DFT results

When a sulfur atom occupying an oxygen lattice site in monoclinic HfO2 (P2_1/c) (most stable geometry for each charge state) is calculated with DD-r²SCAN (remark: not checked against measurements), the Ω_rel for q = -1 with E_F at the valence-band maximum is 7.3 Å³ and the trace of the relaxation volume tensor for q = -1, E_F at the CBM is 6.0 Å³.